DFT results

Within harmonic transition-state theory on RPBE//rev-vdW-DF2, the elementary step Si2Cl6* → 2 SiCl3* on TiSi(210) with Si termination (indexed with b < c < a) (remark: DFT didn't follow the whole path; the reactant is unbound in this method, so this means little) is found to have a lg(k_fwd/s⁻¹) at 200 °C of 5.4, a lg(k_fwd/s⁻¹) at 300 °C of 6.7 and a lg(k_fwd/s⁻¹) at 400 °C of 7.6.
Within B3LYP-D4/C-PCM, the second intermediate in the aqueous cleavage of the Si-O bond of SiF3-OSi(NH2)3 (a cluster model of silicon oxynitride) by water (helped by H3PO4) (3 further explicit waters, etchant at 1 mol/L, associative path; at this point: adduct) is found to have a distance between the central Si and the leaving O of 1.748 angstrom.
Within CCSD(T)//PBE0-D3(BJ), the gas-phase reaction Mg(acac)2(OH2) → Mg(acac)2 + H2O (acac: acetylacetonato) (remark: not checked against measurements) is found to have a bond dissociation enthalpy (BDE) at 298 K of 40.5 kJ/mol.
Within DFT (LDA), polar orthorhombic (Pca21) Hf0.5Zr0.5O2 with Lu on 3.12% of the cation sites and Ta on 3.12% of the cation sites (stress-free, one quasi-random Hf15Zr15LuTaO64 cell, uniform polarization reversal with oxygen crossing the cation planes, through Pbcm) (remark: the same calculation in r2SCAN+rVV10 missed its lab check; real films switch at far lower fields) is found to have an intrinsic coercive field from the maximum slope of the switching path, forward of 17.7 MV/cm and an intrinsic Ec from the steepest slope of the path (backward) of 18.4 MV/cm.
an isolated neutral V–Ni atom pair (lowest electronic state found, spin-unrestricted) was studied in scalar-relativistic r²SCAN, where its expectation value of the S² operator with the atoms 0.5 Å apart equals 0.76, its expectation value of the S² operator with the atoms 0.6 Å apart equals 3.77, its expectation value of the S² operator with the atoms 0.7 Å apart equals 3.78, its expectation value of the S² operator with the atoms 0.8 Å apart equals 3.78, its expectation value of the S² operator with the atoms 0.9 Å apart equals 3.79 and its expectation value of the S² operator with the atoms 1 Å apart equals 3.80.
Within harmonic transition-state theory on rev-vdW-DF2, the reaction SiHBr* → SiBr* + H* on W(110) (remark: this method missed its lab check on barriers) is found to have a lg(k_fwd/s⁻¹) at 200 °C of 13.0, a lg(k_fwd/s⁻¹) at 300 °C of 13.1, a lg(k_fwd/s⁻¹) at 400 °C of 13.1 and a log10(k_rev/s⁻¹) at 300 °C, per site at unit coverages of 9.0.
Within DFT-r2SCAN, a near-interface Si dangling bond with three N back-bonds at Si3N4 on both polar faces of GaN (1.0 Å into the amorphous Si3N4 from interface 2, the N face, (000-1), of GaN against Si3N4, total charge 0, reaction: Si-H + H2O → Si-OH + H2) (remark: one path at one site in one model; not checked against measurements) is found to have an E(initial) w.r.t. isolated passivated site (q = 0) + gas-phase H2O of -0.18 eV, a transition-state energy relative to the isolated neutral passivated site and gas-phase H2O of 1.65 eV and an energy of the final configuration relative to an isolated uncharged passivated centre and one H2O molecule in vacuum of 0.14 eV.
Cl adsorbed on clean Pt(111), coverage 5.0 nm⁻² (0.80 nm² cell) was studied in r²SCAN+rVV10 (remark: from a provisional projection; r2SCAN+rVV10's magnetism here may be an artefact), where its ICOHP_avg,before of retained Pt–Pt back bonds for surface Pt that ends up bonded to 1 added Cl equals -1.08 eV and its final-state average ICOHP of the unbroken back bonds to Pt of surface Pt atoms having 1 added Cl neighbours equals -1.01 eV.
Within r²SCAN+rVV10, Pca2_1 ZrO2:Sn with 3.12% Sn on the cation sublattice and 3.12% uncompensated O vacancies on the O sublattice (stress-free, one quasi-random Zr31SnO62 cell) (remark: not checked against measurements) is found to have a Hill average of the bulk modulus, KH of 192 GPa and a shear modulus (Voigt–Reuss–Hill average) of 100 GPa.
SiCl2 adsorbate on Ru/Si-terminated RuSi(110) in the CsCl structure was studied in RPBE//rev-vdW-DF2 (remark: the same calculation in rev-vdW-DF2 missed its lab check on binding energies), where its Gibbs adsorption energy within the harmonic approximation at 200 °C and 10 Pa equals -0.51 eV, its Gibbs adsorption energy within the harmonic approximation at 300 °C and 10 Pa equals -0.26 eV and its Gibbs adsorption energy within the harmonic approximation at 400 °C and 10 Pa equals 0.00 eV.
Within DFT-r2SCAN, an O atom (neighbours Ga at 1.79 Å (which has 4 O), Ga at 2.00 Å (5 O), In at 2.13 Å (5 O); 2.48 Å from the defect) at interstitial H (charge -1; as H on metal; nearest metals Ga at 1.8 Å, In at 2.0 Å, Ga at 2.8 Å, Ga at 3.0 Å and Ga at 3.2 Å) in amorphous In-Ga-Zn oxide (In:Ga:Zn = 2:3:1) (remark: not checked against measurements; a learned potential made the glass; usually not the lowest form at this charge; without the cell's charged background, about 0.2 eV higher per unit of positive charge; with the core hole its sign may differ) is found to have an initial-state contribution to the O 1s binding energy shift from the average over O atoms in the defect-free film of -0.54 eV and an initial-state chemical shift of the O 1s XPS binding energy from the same atom's defect-free value of -0.57 eV.
H2O2 on a Si(100)-(2×1) slab whose dimer atoms each carry one H (coverage 0.85 per nm², intact) was studied in rev-vdW-DF2//r²SCAN+rVV10 (remark: not checked against measurements; at best metastable, as a reacted form is lower in r2SCAN+rVV10), where its ΔE_ads (negative means binding) equals -0.27 eV.
fluorine at the coincidence-lattice interface of rhodium (111) with the nitrogen-terminated (111) face of TiN (one solute atom per 1.00 nm², matched at 16:13 surface cells, rotated by 13.9°, TiN strained by -0.4% and -0.4%) was studied in DFT-PBEsol (remark: not checked against measurements; an idealized interface, with no sites tried inside the TiN; a lower, rearranged form isn't counted), where its segregation energy at the preferred site with respect to the substitutional position in bulk Rh (negative = exothermic) equals -1.63 eV.
Within binary-encounter-Bethe (BEB) theory on Hartree-Fock orbitals with an ωB97M-V threshold, gaseous MgCl(NEt2) (name: chloro(diethylamido)magnesium) (remark: not checked against measurements) is found to have an electron-impact total ionization cross section (TICS) at 8 eV of 0.0725 Å², an electron-impact total ionization cross section (TICS) at 10 eV of 0.527 Å², an electron-impact total ionization cross section (TICS) at 12 eV of 1.00 Å², an electron-impact total ionization cross section (TICS) at 15 eV of 2.91 Å², an electron-impact total ionization cross section (TICS) at 20 eV of 7.08 Å² and an electron-impact total ionization cross section (TICS) at 30 eV of 13.0 Å².
the intermediate in the aqueous cleavage of the Ge-Ge bond of GeH2(GeH3)-GeH3 (a cluster model of germanium) by F⁻ (3 further explicit waters, etchant at 1 mol/L, direct path with no adduct; at this point: with the bond broken and a new group on the center) was studied in ωB97M-V/SMD//B3LYP-D4, where its Wiberg bond order between the central Ge and the leaving Ge equals 0.07, its IAO charge on the central Ge atom equals 0.67 e, its IAO charge on the leaving Ge equals -0.33 e and its Wiberg bond order (WBO) of the new germanium–fluorine bond equals 0.49.
An O atom (bonded to 3 In; 2.88 Å from the defect) at an O vacancy holding one H (charge -1; as H on metal; the missing O was bonded to 1 In, 1 Ga and 2 Zn; nearest metals Ga at 1.9 Å, Zn at 2.4 Å, Zn at 2.5 Å, In at 2.9 Å and Ga at 3.4 Å) in a-InGaZnO4 (cooling rate 270 K/ps) was studied in DFT-r2SCAN (remark: such values missed their lab check; a learned potential made the glass; it may ionize in a larger cell; metals trap two of the electrons, and in HSE06 such forms are almost never as stable as charge +1), where its ¹⁷O quadrupolar coupling constant C_Q equals 4.52 MHz and its asymmetry ηQ of the quadrupole coupling tensor equals 0.77.
Within LAK ΔSCF on r²SCAN geometries, an O atom (neighbours Ga at 1.95 Å (which has 4 O), In at 2.08 Å (6 O), In at 2.12 Å (5 O), Zn at 2.43 Å (4 O); 2.47 Å from the defect) at interstitial H (charge -1; as H on metal; nearest metals Zn at 1.7 Å, Ga at 1.7 Å, Zn at 2.9 Å, Zn at 3.0 Å and In at 3.3 Å) in amorphous In-Ga-Zn-O (In:Ga:Zn = 1:1:2) (remark: not checked against measurements; a learned potential made the glass; usually not the lowest form at this charge; includes a lasting rearrangement of the glass; without the cell's charged background, about 0.2 eV higher per unit of positive charge) is found to have an O 1s chemical shift in binding energy, referenced to the average of all O sites in the defect-free film of -0.47 eV.
Within DFT-PBEsol, a single Rh adatom on Rh(111) with In in a quarter of its top layer (remark: the added element's arrangement is assumed) is found to have a shortest adatom–Rh bond length at the saddle point of the hop with the lowest activation energy of 2.32 angstrom, a height h at the TS of the most favorable hop, above the top atom of the clean surface of 1.54 angstrom, a Bader charge at the transition state of the lowest-barrier hop of -0.13 e and an abs(ms) of the adatom from Hirshfeld partitioning, saddle point of the lowest-barrier hop of 0.00 Bohr magnetons.
Within dielectric-dependent range-separated hybrid r²SCAN, a vacancy of S beside a vacancy of S in the same plane in free-standing monolayer WSSe (Janus 2H) is found to have a favored charge state with the Fermi energy at the gap centre of 0.00 e, a most positive thermodynamically stable charge of 1 e and a minimum stable charge state of -1 e.
A Zr-for-Sn substitution in α-SnO was studied in r²SCAN+rVV10 with HSE06 band edges (remark: a further charge may be stable; this method missed its lab check), where its highest stable defect charge state equals 1 e and its lowest thermodynamically stable charge state equals 0.00 e.
Within harmonic transition-state theory on rev-vdW-DF2, the reaction Ti(CH3CH(CH3)O)N* + H* → TiN* + CH3CH(CH3)OH* on N/Ti-terminated TiN(100) (remark: this method missed its lab check on barriers; the saddle is only one stage's, and another may be higher; DFT didn't follow the whole path) is found to have a log10(kf/s⁻¹) at 200 °C, per site at unit coverages of -6.7, a log10(kf/s⁻¹) at 300 °C, per site at unit coverages of -3.1, a log10(kf/s⁻¹) at 400 °C, per site at unit coverages of -0.5 and a log10(k_rev/s⁻¹) at 300 °C, per site at unit coverages of 9.9.
Within rev-vdW-DF2, the GeI4 crystal (molecular crystal, space group Pa-3, 8 formula units per primitive cell, hypothetical packing copied from the Si analogue) is found to have a crystal density of 4.612 g/cm3 and a lattice constant of 11.867 Å.
Within DFT-r2SCAN, Cu on Hf's site in monoclinic HfO2 (P21/c) (charge -3) (remark: such values missed their lab check, which had only other elements; the frozen core may make Hf's shifts 10 to 20% too large) is found to have an initial-state Hf 4f core-level binding energy shift relative to the pristine crystal for an atom 3.0 Å from the defect center of -0.73 eV, an initial-state Hf 4f core-level binding energy shift relative to the pristine crystal for an atom 3.3 Å from the defect center of -0.63 eV, an initial-state Hf 4f core-level binding energy shift relative to the pristine crystal for an atom 3.4 Å from the defect center of -0.90 eV, a Hf 4f BE shift vs. the defect-free crystal in the initial-state approximation (single atom 3.5 Å from the defect centre, 3rd highest in value of 3 environments at this distance) of -0.79 eV, an initial-state Hf 4f core-level binding energy shift relative to the pristine crystal for an atom 3.5 Å from the defect center (2nd highest value among 3 inequivalent site types at that distance) of -0.64 eV and a Hf 4f binding energy shift from the defect-free crystal in the initial-state approximation, for one atom 3.5 Å from the defect centre (highest value of 3 site types at this distance) of -0.53 eV.
the sublimation Zn2(C10H14NO)2(Et)2(s) → Zn2(C10H14NO)2(Et)2(g) (C10H14NO has SMILES Cc1cccc(CC(C)(C)[O-])n1) (molecular crystal, space group P1, 1 formula unit per primitive cell) was studied in PBE0-D4//rev-vdW-DF2 (remark: the same calculation in rev-vdW-DF2 missed its lab check on differences between like compounds), where its static sublimation energy without vibrational contributions equals 150.5 kJ/mol, its ΔH_subl at 298 K (est., static energy less 2RT) equals 145.5 kJ/mol and its change in D4 dispersion energy on sublimation (static, gas minus crystal) equals 161.5 kJ/mol.
Within DFT-r2SCAN, the O-H pair (O_N–H_i) in sinoite (Si2N2O) (charge 0) (remark: such values missed their lab check; the frozen core may make Si's shifts 10 to 20% too large) is found to have an initial-state Si 2p core-level binding energy shift relative to the pristine crystal for an atom 0.7 Å from the defect center of -0.54 eV, an initial-state Si 2p core-level binding energy shift relative to the pristine crystal for an atom 3.0 Å from the defect center of 0.18 eV, an initial-state Si 2p core-level binding energy shift relative to the pristine crystal for an atom 3.4 Å from the defect center of 0.12 eV and an initial-state Si 2p core-level binding energy shift relative to the pristine crystal for an atom 5.1 Å from the defect center of -0.14 eV.
gaseous Mo(NtBu)2H⁻ (triplet, anion of: bis(tert-butylimido)hydridomolybdenum) was studied in PBE0-D3(BJ)//ωB97X-D3(BJ) (remark: the singlet is spin-contaminated, so the true gap may differ much; a ground state's spin is unsure), where its singlet energy relative to the triplet (without ZPE) equals 0.18 eV.
Within RPBE//rev-vdW-DF2, Ru(tmm)(CO) adsorbed on Al-terminated RuAl(100) (tmm: trimethylenemethane) (remark: the same calculation in rev-vdW-DF2 missed its lab check) is found to have an E_form using solid Ru and CH4, H2O and H2 gases as references of 5.71 eV.
an isolated neutral Br–Ru atom pair (lowest electronic state found, positive if the Ru end is positive) was studied in scalar-relativistic r²SCAN, where its dipole moment function μ(R) at R = 0.7 Å equals -2.00 D, its dipole moment function μ(R) at R = 0.8 Å equals -1.80 D, its dipole moment function μ(R) at R = 0.9 Å equals -0.64 D, its dipole moment function μ(R) at R = 1 Å equals -1.69 D, its dipole moment function μ(R) at R = 1.1 Å equals -0.90 D and its dipole moment function μ(R) at R = 1.2 Å equals -0.27 D.
Within RPBE//r²SCAN+rVV10, the reaction Zr(NH2)* + 3 F* → Zr vacancy + ZrF3(NH2)(g) at a top Zr atom (originally bonded to 6 F) on β-ZrF4 (100) facet (1.54 nm² cell) (remark: not checked against measurements) is found to have a desorption energy of the volatile etch product of 0.92 eV.
The initial uptake of pentakis(dimethylamido)tantalum with no inhibitor on bare Mo(110) as against amorphous SiO2 with 4.1 × 10¹⁴ OH/cm² (precursor at 10 Pa) was studied in transition-state theory on r²SCAN+rVV10 (no better than guessing on published processes) (remark: this method missed its lab check on sticking probabilities; first steps on ideal surfaces, not a film's selectivity; one patch of a glass that a learned potential made; the slab has a lower form; this approach missed its lab check on selectivity; uptake on Mo(110) may be too high), where its log10 uptake rate on Mo(110) minus log10 uptake rate on SiO2 at 150 °C equals 0.0, its log10 uptake rate on Mo(110) minus log10 uptake rate on SiO2 at 250 °C equals 0.0 and its log10 uptake rate on Mo(110) minus log10 uptake rate on SiO2 at 350 °C equals 0.0.
the reaction ReO(OH)(g) + e⁻ → ReO⁻(g) + OH(g) was studied in PBE0-D3(BJ)//ωB97X-D3(BJ) (remark: not checked against measurements), where its thermochemical threshold Eth(0 K) equals 3.44 eV.
gaseous CHFCl (name: chlorofluoromethyl radical) was studied in binary-encounter-Bethe (BEB) theory on Hartree-Fock orbitals with an ωB97M-V threshold (remark: not checked against measurements), where its electron-impact total ionization cross section (TICS) at 70 eV equals 5.86 Å², its electron-impact total ionization cross section (TICS) at 100 eV equals 5.90 Å², its electron-impact total ionization cross section (TICS) at 200 eV equals 4.92 Å², its electron-impact total ionization cross section (TICS) at 500 eV equals 3.00 Å² and its electron-impact total ionization cross section (TICS) at 1000 eV equals 1.85 Å².